Computed values

## As2 Ba1 Ni2 (C2/m), (001) slab, slab thickness = 3.9 Å
optB88-vdW results
γ_surf: 0.77 J/m^2

## Au1 In1 (P4/mmm), (110) slab, slab thickness = 13.0 Å
PBEsol results
γ_surf: 0.47 J/m^2